1. Ni₃Sn₄ (space group C2/m), (001) single crystal, in-plane transport perpendicular to [010], fully diffuse surface scattering (p = 0): r2SCAN + a Boltzmann size-effect model (remark: not checked against measurements; its bulk resistivity comes from a calculation that missed its lab check) thin-film resistivity at 295 K and 5 nm thickness 40.6 μΩ cm, thin-film resistivity at 295 K and 10 nm thickness 30.3 μΩ cm, thin-film resistivity at 295 K and 20 nm thickness 24.9 μΩ cm